DFT results

Within GGA-PBEsol, an yttrium substitutional on calcium in ordered Ba<sub>0.5</sub>Ca<sub>0.5</sub> [R-3m, no. 166] (on 1 of 16 sublattice sites) is found to have a ΔE<sub>sub</sub> of 0.7 eV.